First-principles data

* minrecordite (CaZn(CO3)2): the Bethe-Salpeter equation for an X-ray absorption spectrum (on r²SCAN's bands) Bethe–Salpeter C 1s photoabsorption cross section at the lowest-energy peak 8.80 Mb
* CuBC4N4 [P-43m, cubic]: the Bethe-Salpeter equation for an X-ray absorption spectrum (on r²SCAN's bands) Bethe–Salpeter C 1s photoabsorption cross section at the lowest-energy peak 11.3 Mb
* LiBC [P63/mmc, hexagonal]: the Bethe-Salpeter equation for an X-ray absorption spectrum (on r²SCAN's bands) Bethe–Salpeter C 1s photoabsorption cross section at the lowest-energy peak 1.50 Mb
* Nd2CF2 [P-3m1, trigonal]: the Bethe-Salpeter equation for an X-ray absorption spectrum (on r²SCAN's bands) Bethe–Salpeter C 1s photoabsorption cross section at the lowest-energy peak 2.60 Mb
* Ga3SiCN3 [Pm]: the Bethe-Salpeter equation for an X-ray absorption spectrum (on r²SCAN's bands) Bethe–Salpeter C 1s photoabsorption cross section at the lowest-energy peak 2.50 Mb
* Hf2(CN2)N2 [P-3m1, trigonal]: the Bethe-Salpeter equation for an X-ray absorption spectrum (on r²SCAN's bands) Bethe–Salpeter C 1s photoabsorption cross section at the lowest-energy peak 13.5 Mb
* C2Cl4F2 [Pnma, orthorhombic], element: C, site: C2: the Bethe-Salpeter equation for an X-ray absorption spectrum (on r²SCAN's bands) (remark: at one of C's 2 sites) Bethe–Salpeter C 1s photoabsorption cross section at the lowest-energy peak 6.30 Mb
* Ca2(CN2)F2 [P-3m1, trigonal]: the Bethe-Salpeter equation for an X-ray absorption spectrum (on r²SCAN's bands) Bethe–Salpeter C 1s photoabsorption cross section at the lowest-energy peak 14.1 Mb
* (CS2)(S12) [R-3m, rhombohedral]: the Bethe-Salpeter equation for an X-ray absorption spectrum (on r²SCAN's bands) Bethe–Salpeter C 1s photoabsorption cross section at the lowest-energy peak 11.8 Mb
* smithsonite (ZnCO3): the Bethe-Salpeter equation for an X-ray absorption spectrum (on r²SCAN's bands) Bethe–Salpeter C 1s photoabsorption cross section at the lowest-energy peak 8.80 Mb
* CIF3 [Cmce]: the Bethe-Salpeter equation for an X-ray absorption spectrum (on r²SCAN's bands) Bethe–Salpeter C 1s photoabsorption cross section at the lowest-energy peak 5.30 Mb